Computed values

r²SCAN run on KIr2BeB (space group I4mm), (001) surface plane finished: γ_surf = 0.46 J/m^2
r²SCAN run on Be4P6N12Se (space group I-43m), (100) surface plane, terminated at a different atomic plane (remark: may be polar) finished: γ_surf = 2.77 J/m^2
GGA-PBE run on BaLa3 (space group Pm-3m), (100) surface plane finished: γ_surf = 0.54 J/m^2
r²SCAN run on Ca6AlSbO2 (space group Fm-3m), (110) surface plane finished: γ_surf = 0.87 J/m^2
GGA-PBE run on rocksalt lutetium monoselenide (space group Fm-3m), (100) surface plane finished: γ_surf = 0.32 J/m^2
r²SCAN+rVV10 run on LuIr2Ge2 (space group I4/mmm), (001) surface plane finished: γ_surf = 1.40 J/m^2
r²SCAN+rVV10 run on monoclinic GaAlO3 (space group C2/m), (100) surface finished: γ_surf = 0.83 J/m^2
r²SCAN+rVV10 run on MgAl2Se2S2 (space group R-3m), (0001) surface plane finished: γ_surf = 0.13 J/m^2
GGA-PBE run on Lu2In (space group P63/mmc), (11-20) surface plane finished: γ_surf = 0.97 J/m^2
r²SCAN+rVV10 run on Zr2PbC (space group P63/mmc), (0001) surface finished: γ_surf = 1.78 J/m^2
r²SCAN run on RbNi2As2 (space group I4/mmm), (001) surface plane, non-spin-polarized finished: γ_surf = 0.38 J/m^2
GGA-PBE run on RhIrB2 (space group P-6m2), (10-11) surface plane, terminated at a different atomic plane finished: γ_surf = 2.01 J/m^2
r²SCAN+rVV10 run on rocksalt zirconium monoxide, (111) surface plane finished: γ_surf = 0.55 J/m^2
GGA-PBE run on Cu3Au-type Pt3Pb, (221) surface plane finished: γ_surf = 1.00 J/m^2
r²SCAN run on ScNiSi3 (space group Cmmm), (111) surface plane, non-spin-polarized finished: γ_surf = 1.57 J/m^2
r²SCAN run on CaNi2Si2 (space group I4/mmm), (112) surface, no spin finished: γ_surf = 1.37 J/m^2